First-principles data

According to Boltzmann equation in r2SCAN+U, with O's mass set to 32, the nickel palladium oxide NiPdO<sub>2</sub> in Pmmm (temperature: 300, mass of: O, mass: 32.0) has a mean fractional linewidth ⟨Γ/ω⟩ at T = 300 K from the phonon BTE (r2SCAN+U, one element assigned a different mass) of 0.41 %, a coherence fraction κ<sub>C</sub>/κ<sub>L</sub> at 300 K (r2SCAN+U, BTE, one element's mass changed) of 0.13 %, a τ<sub>4ph</sub>⁻¹/τ<sub>tot</sub>⁻¹ of heat-carrying modes (300 K, BTE, r²SCAN+U, modified mass for one element) of 4.5 % and a mean free path Λ<sub>50</sub> at which the normalised cumulative κ<sub>lat</sub> reaches 0.5 (r²SCAN+U BTE, one element's mass modified, T = 300 K) of 97.3 nm.
According to Boltzmann equation in r2SCAN+U, with W's mass set to 96, ordered W<sub>0.5</sub>Mo<sub>0.5</sub>O<sub>2</sub> in Cmmm (temperature: 300, mass of: W, mass: 96.0) has a mean fractional linewidth ⟨Γ/ω⟩ at T = 300 K from the phonon BTE (r2SCAN+U, one element assigned a different mass) of 0.93 %, a coherence fraction κ<sub>C</sub>/κ<sub>L</sub> at 300 K (r2SCAN+U, BTE, one element's mass changed) of 0.61 %, a τ<sub>4ph</sub>⁻¹/τ<sub>tot</sub>⁻¹ of heat-carrying modes (300 K, BTE, r²SCAN+U, modified mass for one element) of 3.2 % and a mean free path Λ<sub>50</sub> at which the normalised cumulative κ<sub>lat</sub> reaches 0.5 (r²SCAN+U BTE, one element's mass modified, T = 300 K) of 67.1 nm.